DFT results

Compound & System & Method & Remark & Ionisation potential at the positive polar surface [eV] & Ionization energy of the negative polar surface [eV] & EA of the positively polarized surface [eV] & Electron affinity of the negative polar surface [eV] & Calculated E$_{gap}$ (counting any surface states) [eV] \\
\hline
vacuum-separated HfO$_2$ (001) slab containing 4 cation planes and constructed from the non-centrosymmetric orthorhombic structure (space group Pca2_1) & polar c axis, 1×2 supercell, 1 O²⁻ added to the positive surface and as many removed from the negative surface per 52 Å² cell, surfaces labeled by the as-cut polarization & one-shot HSE06 on r2SCAN+rVV10 orbitals and geometries & not checked against measurements; the film left that phase as it relaxed, and what it became depends on the search; the k-mesh can miss a band edge & 8.17 & 7.88 & 3.27 & 2.98 & 4.9 \\